Computed values

Compound; Symmetry; Functional; Result
MnFePtGa; Imm2; r2SCAN meta-GGA; "highest spin moment in any atom-centred sphere 3.84 μ_B; min E(other magnetic orders) − min E(altermagnetic orders) -1.7 meV per magnetic atom"
A15 Mo3Al; -; r2SCAN meta-GGA; "Mo 4d PDOS at EF (states/eV/Mo atom) 0.50; Al 3p PDOS at EF (states/eV/Al atom) 0.15"
Na2SnSiS4; Pmn21; r2SCAN+rVV10; "hole effective mass along a 0.22 mₑ; hole effective mass along [010] 2.1 mₑ; hole effective mass along c 17 mₑ"
Ba3GaS4Br; Pnma; r2SCAN+rVV10; K0 45 GPa